Within DFT (PBEsol), MgScRh (space group I4mm, tetragonal) (remark: doubtful: two programs disagree under PBEsol) is found to have a direction-averaged ωp of 1.891 eV, an ab-plane unscreened plasma frequency of 1.644 eV and a basal-plane ρλ of 64.97 10⁻¹⁶ Ω m².
Within DFT (PBEsol), LuGa3Al2 (space group P-3m1, trigonal) (remark: doubtful) is found to have a direction-averaged ωp of 4.673 eV, an ab-plane unscreened plasma frequency of 5.101 eV and a directionally averaged resistivity–mean free path product of 21.92 10⁻¹⁶ Ω m².
Mg4RhZn (space group P4/mmm, tetragonal) was studied in DFT (PBEsol) (remark: doubtful), where its direction-averaged ωp equals 5.803 eV and its Drude ħω_p (c-axis component) equals 5.844 eV.
CuTaGe (space group I4/mmm, tetragonal) was studied in r2SCAN meta-GGA (remark: doubtful), where its direction-averaged ωp equals 3.165 eV, its ab-plane unscreened plasma frequency equals 3.275 eV, its Drude ħω_p (c-axis component) equals 2.933 eV and its ρ × λ parallel to the c axis equals 33.98 10⁻¹⁶ Ω m².
Within r2SCAN meta-GGA, Mo2AlRh (space group Cmmm) is found to have a direction-averaged ωp of 5.889 eV and a directionally averaged resistivity–mean free path product of 8.703 10⁻¹⁶ Ω m².
Sc4O (space group Pm-3m, cubic) was studied in r2SCAN meta-GGA, where its direction-averaged ωp equals 3.752 eV and its directionally averaged resistivity–mean free path product equals 8.754 10⁻¹⁶ Ω m².
Within DFT (PBEsol), Au2ZrAl (space group P4/mmm) (on the lattice of Au2AgAl) is found to have a direction-averaged ωp of 6.490 eV, an ab-plane unscreened plasma frequency of 7.233 eV, a Drude ħω_p (c-axis component) of 4.661 eV, a directionally averaged resistivity–mean free path product of 8.400 10⁻¹⁶ Ω m², a basal-plane ρλ of 6.739 10⁻¹⁶ Ω m² and a ρ × λ parallel to the c axis of 16.57 10⁻¹⁶ Ω m².
Within r2SCAN meta-GGA, Mg4RhNi (space group I422) is found to have a direction-averaged ωp of 5.690 eV, an ab-plane unscreened plasma frequency of 6.201 eV, a Drude ħω_p (c-axis component) of 4.497 eV, a directionally averaged resistivity–mean free path product of 12.06 10⁻¹⁶ Ω m², a basal-plane ρλ of 10.28 10⁻¹⁶ Ω m² and a ρ × λ parallel to the c axis of 18.50 10⁻¹⁶ Ω m².